Computed values

Compound, System, Functional, Remark, Excess energy of the underlying bulk polymorph over bulk rutile (P42/mnm) [meV per cation]
freestanding SnO2 thin film with (001) surfaces and 2 cation layers derived from the orthorhombic α-PbO2-type structure (Pbcn), "indexed on a 4.7 × 5.7 × 5.2 Å cell, bare", PBEsol on r2SCAN+rVV10 geometries, not checked against measurements, 42.4